Computed values

Formula & Case & Method & Remark & Standard deviation of the formation energy over sites, charge state -1 [eV] \\
\hline
interstitial Cl in amorphous In-Ga-Zn oxide (In:Ga:Zn = 1:1:2) & Fermi level at the conduction band minimum, against ½Cl2 & HISS & a learned potential made the glass; not checked against measurements & 0.29 \\